{"formula": "Al6Re", "sg": "Cmcm", "case": "0.2 at.% excess Al", "xc": "r²SCAN + dilute-defect thermodynamics", "remark": "this method missed its lab check on diffusion in compounds; a lower path may exist; may not be converged with the cell's size", "effective activation energy for diffusion via Re vacancies along the b axis at 300 °C (formation + migration) [eV]": 4.24}